monoclinic Br2ClK in Cm by DFT (PBEsol) => lattice constant a 9.970 Å, lattice constant b 4.765 Å, lattice constant c 6.239 Å
ZrNi2Si2 in I4/mmm by vdW-DF-C09 => density of states within about 0.4 eV of the Fermi level 0.615 states/eV per atom
CaO2 in Immm, (001) surface, 13.7 Å film by hybrid DFT (HSE06) => calculated band gap 4.06 eV
rhombohedral GaIn8Mg6 in R-3 by hybrid DFT (HSE06) => density of states within about 0.4 eV of the Fermi level 0.345 states/eV per atom
MnNi3 in P63/mmc, (0001) surface, 6.1 Å film by r2SCAN+rVV10 => net magnetic moment 1.56 μB per atom
tetragonal CoGe2O7Sr2 in P-421m, cobalt-site antimony (Sb_Co), sublattice concentration 1/4 by hybrid DFT (HSE06) (remark: doubtful: the moment doesn't fit the electron count, so bands are partly filled on this k-mesh) => calculated widest gap near the Fermi level 3.635 eV, calculated gap between filled and empty levels 0.000 eV, net spin moment of the cell 8.496 μB, largest spin moment on one atom 2.690 μB
monoclinic NO3Sc3 in P21/m, oxygen-site hydrogen (H_O) (site 3 of 3), sublattice concentration 1/12 by DFT (r2SCAN) => substitution energy 5.67 eV
tetragonal CoGa2 in I4/mmm by DFT (r2SCAN) => formation energy -0.14 eV per atom